With r2SCAN+rVV10, we obtain for a Cs2Ba2Te3(0001) slab (space group R-3m, #166) a VBM depth below vacuum of 1.81 eV.
With DFT (r2SCAN), we obtain for TiB (space group Cmcm) an average surface energy of the equilibrium crystal shape of 2.65 J m-2, an area fraction of the dominant facet family in the Wulff shape of 49 %, a flatness of the Wulff construction of 1.3, an elongation of the equilibrium morphology of 1.03, a Wulff crystal sphericity of 0.89 and an energy of formation of a 5 nm nanocrystal of -0.652 eV per atom.
With DFT (r2SCAN), we obtain for Sc15Zr21B4C36 (space group P4/mmm, #123) a rigidity modulus of 110 GPa and a tensile modulus of 275 GPa.
With DFT (r2SCAN), we obtain for La4Ni15Br (space group R-3m) (remark: the magnetic order is undecided) a total magnetic moment per atom of 0.00 μB/atom.